Formula & System & Functional & Remark & Result \\
\hline
amorphous InGaZnO4 of low density (4.75 g/cm³) & In atom (bonded to 5 O; 2.65 Å from the defect) at interstitial H (charge -1; as a hydroxyl; nearest metals Ga at 2.4 Å, Zn at 2.6 Å, In at 2.6 Å, Ga at 3.0 Å and Ga at 3.1 Å) & DFT-r2SCAN & such values missed their lab check, which had only other elements; a learned potential made the glass; metals trap two of the electrons, and in HSE06 such forms are almost never as stable as charge +1; includes a lasting rearrangement of the glass & quadrupole coupling C_Q of ¹¹⁵In 219 MHz; field-gradient asymmetry η 0.74 \\
In-Ga-O in the amorphous phase (In:Ga at. ratio 3:1) & In atom (bonded to 6 O at 2.09 to 2.21 Å), pristine, quenched model 1 & HSE06 on r2SCAN geometries & such values missed their lab check, which had only other elements; a learned potential made the glass & quadrupole coupling C_Q of ¹¹⁵In 144 MHz \\
amorphous In-Ga-Zn oxide (In:Ga:Zn = 10:1:1) & In atom (bonded to 5 O at 2.03 to 2.19 Å), defect-free, quenched sample 2 & DFT-r2SCAN & such values missed their lab check, which had only other elements; a learned potential made the glass & quadrupole coupling C_Q of ¹¹⁵In 371 MHz; field-gradient asymmetry η 0.69 \\
amorphous In-Ga-Zn-O (In:Ga:Zn = 4:2:3) & In atom (neighbours O at 2.05, 2.07, 2.14, 2.17 and 2.32 Å; nearest metal Ga at 3.02 Å; 2.72 Å from the defect) at interstitial H (charge +1; as a hydroxyl; nearest metals Zn at 2.3 Å, Zn at 2.4 Å, In at 2.7 Å, In at 2.8 Å and Ga at 2.9 Å) & LAK on r2SCAN geometries & such values missed their lab check, which had only other elements; a learned potential made the glass; the structure isn't a minimum in HSE06; includes a lasting rearrangement of the glass & quadrupole coupling C_Q of ¹¹⁵In 189 MHz; field-gradient asymmetry η 0.65 \\
amorphous In-Ga-Zn-O (In:Ga:Zn = 2:2:1) & In atom (bonded to 5 O; to 6 O without the defect; 3.83 Å from the defect) at interstitial H (charge -1; as H on metal; nearest metals Ga at 1.6 Å, In at 1.9 Å, Ga at 2.7 Å, Zn at 3.1 Å and Ga at 3.2 Å) & DFT-r2SCAN & such values missed their lab check, which had only other elements; a learned potential made the glass; usually not the lowest form at this charge & quadrupole coupling C_Q of ¹¹⁵In -123 MHz; field-gradient asymmetry η 0.47 \\
a-In$_{2}$O$_{3}$ & In atom (neighbours O at 2.05, 2.13, 2.16, 2.17 and 2.37 Å; H at 1.93 Å; nearest metal In at 3.03 Å; 1.93 Å from the defect) at interstitial H (charge -1; as H on metal; nearest metals In at 1.9 Å, In at 2.0 Å, In at 2.9 Å, In at 3.0 Å and In at 3.2 Å) & LAK on r2SCAN geometries & such values missed their lab check, which had only other elements; a learned potential made the glass; usually not the lowest form at this charge & quadrupole coupling C_Q of ¹¹⁵In 248 MHz; field-gradient asymmetry η 0.73 \\
amorphous In-Ga-Zn oxide (In:Ga:Zn = 2:1:1) & In atom (bonded to 5 O; 3.18 Å from the defect) at interstitial H (charge +1; as a hydroxyl; nearest metals Zn at 2.5 Å, In at 2.7 Å, In at 2.8 Å, In at 3.2 Å and In at 3.2 Å) & DFT-r2SCAN & such values missed their lab check, which had only other elements; a learned potential made the glass & quadrupole coupling C_Q of ¹¹⁵In -105 MHz; field-gradient asymmetry η 0.52 \\
amorphous In-Ga-Zn oxide (In:Ga:Zn = 3:1:2) & In atom (neighbours O at 2.04, 2.15, 2.16 and 2.29 Å; H at 1.85 Å; nearest metal In at 3.22 Å; 1.85 Å from the defect) at an O vacancy holding one H (charge +1; as H on metal; the missing O was bonded to 2 In, 1 Ga and 1 Zn; nearest metals In at 2.0 Å, In at 2.2 Å, Ga at 2.3 Å, Zn at 2.9 Å and Ga at 3.3 Å) & DFT-r2SCAN & such values missed their lab check, which had only other elements; a learned potential made the glass & quadrupole coupling C_Q of ¹¹⁵In 166 MHz; field-gradient asymmetry η 0.38 \\
amorphous In-Ga-Zn oxide (In:Ga:Zn = 2:1:2) & In atom (neighbours O at 2.08, 2.12, 2.14, 2.21 and 2.28 Å; nearest metal Zn at 3.05 Å; 3.85 Å from the defect) at interstitial H (charge +1; as a hydroxyl; nearest metals Ga at 2.3 Å, Zn at 2.4 Å, Ga at 2.5 Å, Ga at 2.9 Å and In at 3.3 Å) & DFT-r2SCAN & such values missed their lab check, which had only other elements; a learned potential made the glass; includes a lasting rearrangement of the glass & quadrupole coupling C_Q of ¹¹⁵In -159 MHz; field-gradient asymmetry η 0.75 \\
In-Zn-O in the amorphous phase (In:Zn at. ratio 1:1) & In atom (bonded to 5 O at 2.04 to 2.26 Å), pristine, quenched model 4 & HSE06 on r2SCAN geometries & such values missed their lab check, which had only other elements; a learned potential made the glass & quadrupole coupling C_Q of ¹¹⁵In 121 MHz \\
amorphous In-Ga-Zn-O (In:Ga:Zn = 1:2:1) & In atom (bonded to 6 O; 3.58 Å from the defect) at an O vacancy holding two H (charge 0; as two H on metals; the missing O was bonded to 1 Ga and 3 Zn; nearest metals Zn at 1.7 Å, Zn at 1.9 Å, Zn at 1.9 Å, Ga at 2.4 Å and In at 3.5 Å) & DFT-r2SCAN & such values missed their lab check, which had only other elements; a learned potential made the glass; includes a lasting rearrangement of the glass; the sign means little, as η is near 1 & quadrupole coupling C_Q of ¹¹⁵In 204 MHz; field-gradient asymmetry η 0.90 \\
amorphous In-Ga-Zn oxide (In:Ga:Zn = 3:1:1) & In atom (bonded to 6 O; to 5 O without the defect; 2.79 Å from the defect) at interstitial H (charge +1; as a hydroxyl; nearest metals In at 2.5 Å, Zn at 2.6 Å, In at 2.8 Å, In at 2.8 Å and Zn at 2.8 Å) & LAK on r2SCAN geometries & such values missed their lab check, which had only other elements; a learned potential made the glass; includes a lasting rearrangement of the glass; the sign means little, as η is near 1 & quadrupole coupling C_Q of ¹¹⁵In -106 MHz \\
amorphous In-Ga-Zn-O (In:Ga:Zn = 4:1:1) & In atom (bonded to 5 O; 2.45 Å from the defect) at interstitial H (charge -1; as a hydroxyl; nearest metals In at 2.4 Å, In at 2.4 Å, In at 2.5 Å, In at 2.9 Å and Ga at 3.0 Å) & DFT-r2SCAN & such values missed their lab check, which had only other elements; a learned potential made the glass; metals trap two of the electrons, and in HSE06 such forms are almost never as stable as charge +1; includes a lasting rearrangement of the glass & quadrupole coupling C_Q of ¹¹⁵In 264 MHz; field-gradient asymmetry η 0.34 \\
amorphous In-Ga-Zn-O (In:Ga:Zn = 5:1:3) & In atom (bonded to 4 O; to 5 O without the defect; 2.19 Å from the defect) at an O vacancy (charge 0; the missing O was bonded to 4 In; nearest metals In at 1.8 Å, In at 2.2 Å, In at 2.3 Å, In at 2.5 Å and In at 3.7 Å) & LAK on r2SCAN geometries & such values missed their lab check, which had only other elements; a learned potential made the glass & quadrupole coupling C_Q of ¹¹⁵In 261 MHz \\
In-Zn-O in the amorphous phase (In:Zn at. ratio 2:1) & In atom (bonded to 6 O at 2.14 to 2.39 Å), pristine, quenched model 2 & LAK on r2SCAN geometries & such values missed their lab check, which had only other elements; a learned potential made the glass & quadrupole coupling C_Q of ¹¹⁵In 218 MHz \\
amorphous In-Ga-Zn-O (In:Ga:Zn = 1:1:2) & In atom (bonded to 5 O; 3.43 Å from the defect) at interstitial H (charge -1; as a hydroxyl; nearest metals Zn at 2.5 Å, Zn at 2.6 Å, Ga at 2.9 Å, In at 3.4 Å and Ga at 3.5 Å) & HSE06 on r2SCAN geometries & such values missed their lab check, which had only other elements; a learned potential made the glass; metals trap two of the electrons, and in HSE06 such forms are almost never as stable as charge +1 & quadrupole coupling C_Q of ¹¹⁵In -159 MHz \\
amorphous In-Ga-Zn-O (In:Ga:Zn = 2:1:3) & In atom (bonded to 6 O; 3.52 Å from the defect) at an O vacancy holding one H (charge -1; as H on metal; the missing O was bonded to 2 In and 1 Zn; nearest metals Zn at 1.8 Å, In at 2.1 Å, In at 2.3 Å, In at 3.3 Å and In at 3.4 Å) & LAK on r2SCAN geometries & such values missed their lab check, which had only other elements; a learned potential made the glass; metals trap two of the electrons, and in HSE06 such forms are almost never as stable as charge +1; includes a lasting rearrangement of the glass & quadrupole coupling C_Q of ¹¹⁵In -165 MHz \\